DFT results

diamond cubic Si [Fd3̄m], complex of a C interstitial and a H interstitial, charge -1, C1 symmetry, local vibrational mode: the highest of 6, mainly a stretch of C-H by PBEsol at r2SCAN's lattice → harmonic vibrational frequency (64-site supercell, single k-point) 2769 cm^-1
amorphous SiO2 with 4.1 OH per nm², band of the N-C stretch of CH2 bonded to C and N (mixed with the N-C stretch of CH3 bonded to N; skeletal bend at Hf bonded to two N and two O; 2 modes per cell) at the reacting site after the step O-H* + O-Hf(NEtMe)3* → (O)2Hf(NEtMe)2* + HNEtMe (earlier: Hf(NEtMe)4 binds at O-H and loses NEtMe as HNEtMe), 1.5 nm² cell by r2SCAN+rVV10 (remark: such values missed their lab check in r2SCAN+rVV10; one small patch, and a learned potential made the glass; the product may have lower forms) → intensity-weighted average harmonic wavenumber 1170 cm^-1